Simulation summary

Within r2SCAN, AgAl5Ga2 (I4/mmm, no. 139) is found to have a volume-normalized absorption cross section of a small nanosphere in water (400–700 nm) of 3.8 μm²/μm³ and a volume-normalized absorption cross section of a small nanosphere in water (700–1350 nm) of 1.1 μm²/μm³.